| Crystal | Symmetry | Functional | Remark | Formation energy [eV per atom] | experimental value |
|---|---|---|---|---|---|
| V6PtPd | P4/mmm | MACE-MPA-0 (machine-learned potential) | - | -0.19 | - |
| Na6Ti2MnF18 | P-3m1 | PBE+U | - | -3.26 | - |
| MgSeO4 | Cmcm | PBEsol | - | -1.48 | MgSeO4 (phase not stated): formation enthalpy = -968.51 kJ/mol (298 K) |
| Ba2Zr2Ni3O8 | I4/mmm | LDA | doubtful: it includes the strain energy of another functional's geometry | -2.27 | - |